HSE12s gives orthorhombic Ag2Al3Cu (No. 65) (on the lattice of Ru2CuAl3) a density of states within about 0.2 eV of the Fermi level of 0.233 states/eV per atom.

GGA-PBEsol gives ScRuNiZn (Pmmm) (remark: without LO-TO splitting) a top optical phonon of 283 cm⁻¹.